Calculated properties

transition-state theory on r2SCAN+rVV10 gives the reaction WCl5 → WCl4* + Cl* on a-HfO₂ (6.7 OH/nm²) (1.19 nm² slab cell, gas phase at 10 Pa) (remark: this method missed its lab check on sticking probabilities; a higher saddle may lie on the way; includes a rearrangement of the surface; one patch of a glass that a learned potential made; other bonds change too; the product can fall back, so it assumes a further step that takes 1 s) a log10 of the net rate per site in s⁻¹ at 150 °C, for this reaction in the absence of competing ones of 4.1, a log10 of the net rate per site in s⁻¹ at 250 °C, for this reaction in the absence of competing ones of 3.9, a log10 of the net rate per site in s⁻¹ at 350 °C, for this reaction in the absence of competing ones of 3.5 and a log10 of the net rate per site in s⁻¹ at 450 °C, for this reaction in the absence of competing ones of 3.1.
transition-state theory on optB88-vdW//r2SCAN+rVV10 gives the reaction N-H* + RuO4 → N-RuO3(OH)* on amorphous Si₃N₄ surface with 4.3 NH₂ nm⁻² and 4.3 NH nm⁻² (1.16 nm² slab cell, gas phase at 10 Pa) (remark: r2SCAN+rVV10 missed its lab check on sticking probabilities; a lower path may exist; a spin crossing wasn't calculated; an electron probably moves on adsorption; its edge-sharing tetrahedra may be unusually reactive; its electronic state is in doubt; one patch of a glass that a learned potential made; the product can fall back, so it assumes a further step that takes 1 s; the slab has a lower form; with estimated vibrations) a log10 of the net rate per site in s⁻¹ at 150 °C, for this reaction in the absence of competing ones of -11.2, a log10 of the net rate per site in s⁻¹ at 250 °C, for this reaction in the absence of competing ones of -11.6, a log10 of the net rate per site in s⁻¹ at 350 °C, for this reaction in the absence of competing ones of -11.8 and a log10 of the net rate per site in s⁻¹ at 450 °C, for this reaction in the absence of competing ones of -12.0.
transition-state theory on r2SCAN+rVV10 gives the reaction O-[C4H12NSi]* + Ta(NMe2)5 → O-Ta(NMe2)4* + [C4H12NSi]NMe2 (Ta(NMe2)5 = pentakis(dimethylamido)tantalum) at a full inhibitor layer of bis(dimethylamino)dimethylsilane (bound by SiMe2(NMe2)2 + H* → SiC4H12N* + C2H7N; 2.1 per nm²), less one molecule per cell, on a-SiO₂ (4.1 OH/nm²) (1.45 nm² slab cell, gas phase at 10 Pa) (remark: not checked against measurements; from a constrained structure, not a true saddle; one patch of a glass that a learned potential made; the reference layer relaxed to a lower form; the slab has a lower form; with estimated vibrations) a log10 of the net rate per site in s⁻¹ at 150 °C, for this reaction in the absence of competing ones of -13.5, a log10 of the net rate per site in s⁻¹ at 250 °C, for this reaction in the absence of competing ones of -11.2 and a log10 of the net rate per site in s⁻¹ at 350 °C, for this reaction in the absence of competing ones of -9.6.
transition-state theory on rev-vdW-DF2//r2SCAN+rVV10 predicts that the reaction [C5H7O2]* + Ru(PhEt)(Et-chd) → [C5H7O2]Ru(PhEt)* + Et-chd (Ru(PhEt)(Et-chd) = (1-ethyl-1,4-cyclohexadiene)(ethylbenzene)ruthenium) at a full inhibitor layer of acetylacetone (enol) (bound by Hacac → C5H7O2* + ½ H2; 2.5 per nm²), less one molecule per cell, on clean Ru(0001) (1.57 nm² slab cell, gas phase at 10 Pa) (remark: not checked against measurements; from a constrained structure, not a true saddle; other bonds change too; the constraint may raise the top; the true top may be higher; with estimated vibrations) has a log10 of the net rate per site in s⁻¹ at 150 °C, for this reaction in the absence of competing ones of -16.8, a log10 of the net rate per site in s⁻¹ at 250 °C, for this reaction in the absence of competing ones of -13.6 and a log10 of the net rate per site in s⁻¹ at 350 °C, for this reaction in the absence of competing ones of -11.4.
transition-state theory on rev-vdW-DF2//r2SCAN+rVV10 predicts that the reaction Hf(NMe2)4 → Hf(NMe2)3* + NMe2* (Hf(NMe2)4 = tetrakis(dimethylamido)hafnium) at a full inhibitor layer of (dimethylamino)trimethylsilane (bound by SiMe3(NMe2) → SiC5H14N* + ½ H2; 2.0 per nm²) on clean W(110) (1.48 nm² slab cell, gas phase at 10 Pa) (remark: not checked against measurements; an unconfirmed saddle; other bonds change too; the inhibitors move aside, over an unknown barrier; the product can fall back, so it assumes a further step that takes 1 s; with estimated vibrations) has a log10 of the net rate per site in s⁻¹ at 150 °C, for this reaction in the absence of competing ones of -32.0, a log10 of the net rate per site in s⁻¹ at 250 °C, for this reaction in the absence of competing ones of -29.7 and a log10 of the net rate per site in s⁻¹ at 350 °C, for this reaction in the absence of competing ones of -28.0.
transition-state theory on rev-vdW-DF2//r2SCAN+rVV10 gives the reaction MoCl5 → MoCl4* + Cl* at a full inhibitor layer of acetone (bound by acetone → C3H5O* + ½ H2; 4.6 per nm²), less one molecule per cell, on clean Mo(110) (1.54 nm² slab cell, gas phase at 10 Pa) (remark: not checked against measurements; from a constrained structure, not a true saddle; other bonds change too; the inhibitors move aside, over an unknown barrier; the product can fall back, so it assumes a further step that takes 1 s; with estimated vibrations) a log10 of the net rate per site in s⁻¹ at 250 °C, for this reaction in the absence of competing ones of -5.1, a log10 of the net rate per site in s⁻¹ at 400 °C, for this reaction in the absence of competing ones of -4.0 and a log10 of the net rate per site in s⁻¹ at 550 °C, for this reaction in the absence of competing ones of -3.2.
transition-state theory on r2SCAN+rVV10 predicts that the reaction benzotriazole → C6H4N3* + H* (by C-H scission) on clean Cu(111) (0.88 nm² slab cell, gas phase at 10 Pa) (remark: this method missed its lab check on sticking probabilities; assumes that the H is carried off; with estimated vibrations) has a log10 of the net rate per site in s⁻¹ at 150 °C, for this reaction in the absence of competing ones of 0.8, a log10 of the net rate per site in s⁻¹ at 250 °C, for this reaction in the absence of competing ones of 0.6, a log10 of the net rate per site in s⁻¹ at 350 °C, for this reaction in the absence of competing ones of 0.5 and a log10 of the net rate per site in s⁻¹ at 450 °C, for this reaction in the absence of competing ones of 0.4.
transition-state theory on HSE06-D3(BJ)//r2SCAN+rVV10 predicts that the reaction O-H* + MoO2Cl2 → O-MoO2Cl* + HCl at a full inhibitor layer of hexamethyldisilazane (bound by SiMe3(NHSiMe3) + H* → SiC3H9* + SiC3H11N; 2.7 per nm²) on a-Al₂O₃ (7.2 OH/nm²) (1.11 nm² slab cell, gas phase at 10 Pa) (remark: not checked against measurements; from a constrained structure, not a true saddle; one patch of a glass that a learned potential made; the products lie above the transition state; the slab has a lower form; with estimated vibrations) has a log10 of the net rate per site in s⁻¹ at 250 °C, for this reaction in the absence of competing ones of 0.5, a log10 of the net rate per site in s⁻¹ at 400 °C, for this reaction in the absence of competing ones of 0.4 and a log10 of the net rate per site in s⁻¹ at 550 °C, for this reaction in the absence of competing ones of 0.3.
transition-state theory on r2SCAN+rVV10 predicts that the reaction MoO2Cl* + H2 → MoHO2* + HCl on TiN(111), with a full layer of O in the places of the next N, and H on one O in three, carrying the product of O-H* + MoO2Cl2 → O-MoO2Cl* + HCl (0.93 nm² slab cell, gas phase at 10 Pa) (remark: not checked against measurements; a structure isn't fully relaxed; includes a surface proton's move; with estimated vibrations) has a log10 of the net rate per site in s⁻¹ at 150 °C, for this reaction in the absence of competing ones of -16.7, a log10 of the net rate per site in s⁻¹ at 250 °C, for this reaction in the absence of competing ones of -12.9, a log10 of the net rate per site in s⁻¹ at 350 °C, for this reaction in the absence of competing ones of -10.4 and a log10 of the net rate per site in s⁻¹ at 450 °C, for this reaction in the absence of competing ones of -8.6.